DFT results

With rev-vdW-DF2, we obtain for HMe-amd adsorbed on Ni/Si-terminated NiSi(010) (axes b < a < c) (HMe-amd: N,N'-dimethylacetamidine) a zero-point energy change on adsorption of 0.06 eV, a net Bader charge on the adsorbate of -1.21 e, a work function change on adsorption (one adsorbate per 1.16 nm²) of -0.94 eV and a highest harmonic wavenumber of the adsorbate of 3189 cm-1.

With rev-vdW-DF2, we obtain for Al(CH3CH(CH2)CH3)2(EtCp) adsorbed on Al/Ru-terminated RuAl(110) (remark: an adsorbate's ring lies on the surface, and has nearly left its metal; some starts fell apart, so it may be short-lived) a zero-point energy change on adsorption of -0.16 eV, a net Bader charge on the adsorbate of -0.50 e, a work function change on adsorption (one adsorbate per 1.77 nm²) of -0.79 eV and a highest harmonic wavenumber of the adsorbate of 3062 cm-1.

With rev-vdW-DF2, we obtain for HCHO(ads) on nitrogen-terminated ε-TaN(10$\bar{1}$1) a zero-point energy change on adsorption of 0.08 eV, a net Bader charge on the adsorbate of -1.02 e, a work function change on adsorption (one adsorbate per 1.12 nm²) of -0.01 eV and a highest harmonic wavenumber of the adsorbate of 2999 cm-1.

Calculations on CH$_3$I on Al-terminated D0₂₃-ZrAl$_3$(110) with rev-vdW-DF2 yield a zero-point energy change on adsorption of 0.01 eV, a net Bader charge on the adsorbate of -0.05 e, a work function change on adsorption (one adsorbate per 1.47 nm²) of -0.40 eV and a highest harmonic wavenumber of the adsorbate of 3111 cm-1.

With rev-vdW-DF2, we obtain for C2H4 adsorbed on Al-terminated NiAl(100) a zero-point energy change on adsorption of 0.02 eV, a net Bader charge on the adsorbate of -1.36 e, a work function change on adsorption (one adsorbate per 1.0 nm²) of 0.07 eV and a highest harmonic wavenumber of the adsorbate of 2966 cm-1.

Calculations on CH$_3$C(CH$_2$)CH$_3$ adsorbed on Al/Cu-terminated η2-CuAl(001) (axes b < c < a) with rev-vdW-DF2 yield a zero-point energy change on adsorption of -0.01 eV, a net Bader charge on the adsorbate of -1.33 e, a work function change on adsorption (one adsorbate per 1.23 nm²) of 0.16 eV and a highest harmonic wavenumber of the adsorbate of 2961 cm-1.